DFT results

Task: estimate the LAK with a full core hole on r2SCAN geometries result for an O atom (neighbours Ga at 1.81 Å (which has 4 O), Zn at 1.92 Å (4 O), Zn at 1.97 Å (4 O); 2.63 Å from the defect) at an O vacancy (charge +2; the missing O was bonded to 2 Ga and 2 Zn; nearest metals Ga at 2.0 Å, Zn at 2.4 Å, Ga at 2.8 Å, Zn at 2.9 Å and Zn at 3.3 Å) in amorphous In-Ga-Zn oxide (In:Ga:Zn = 1:4:1) (1 eV broadening, energy scale calibrated to ZnO's measured peak) (remark: not checked against measurements; a learned potential made the glass).
Answer: σ_peak (O K-edge absorption, 1st of 6 peaks) 1.00 Mb, O K-edge XAS peak cross-section (peak 2 of 6) 0.80 Mb, O K-edge XANES peak cross-section (peak 3 of 6) 0.81 Mb, O K-edge absorption cross section at the 4th of 6 peaks 0.74 Mb, O K-edge absorption cross section at the 5th of 6 peaks 0.42 Mb and O K-edge absorption cross section at the 6th of 6 peaks 0.51 Mb

Task: estimate the LAK with a full core hole on r2SCAN geometries result for an O atom (of a hydroxyl; neighbours Zn at 2.01 Å (which has 5 O), Zn at 2.01 Å (4 O), Zn at 2.02 Å (4 O); H at 0.971 Å; 0.97 Å from the defect) at interstitial H (charge +1; as a hydroxyl; nearest metals Zn at 2.2 Å, Zn at 2.4 Å, Zn at 2.4 Å, Zn at 2.5 Å and Zn at 3.2 Å) in amorphous phase of In-Ga-Zn-O with 2:1:3 cation stoichiometry (broadened by 1 eV, energy scale aligned to the experimental peak of ZnO) (remark: not checked against measurements; a learned potential made the glass; includes a lasting rearrangement of the glass).
Answer: σ_peak (O K-edge absorption, 1st of 2 peaks) 0.98 Mb and O K-edge XAS peak cross-section (peak 2 of 2) 1.23 Mb